DFT results

pristine GaAs(110), surface As atom (bonded to H and 3 Ga; 0.6 Å below the adsorbate-free surface's top heavy atom) beside the adsorbed product of the step N2H4 → NHNH2* + H* (N2H4 dissociates at a bond to H), coverage 0.74 × 10¹⁴ cm⁻² by r2SCAN ΔSCF on r2SCAN+rVV10 geometries (remark: its lab check passed, but had no case like this; its calibration, in a metal, may not carry over; the product may have lower forms) => As 3d5/2 binding energy (referenced to the vacuum level of the adsorbate-free surface, calibrated to one measured line) 46.20 eV
pristine InAs(110), surface As atom (bonded to 3 In, and to Hf of the adsorbate; 0.4 Å below the adsorbate-free surface's top heavy atom) beside the adsorbed product of the step HfCl4 → HfCl3* + Cl*, coverage 0.64 × 10¹⁴ cm⁻² by PBEsol ΔSCF on r2SCAN+rVV10 geometries (remark: its lab check passed, but had no case like this; its calibration, in a metal, may not carry over; the product may have lower forms) => As 3d5/2 binding energy (referenced to the vacuum level of the adsorbate-free surface, calibrated to one measured line) 45.66 eV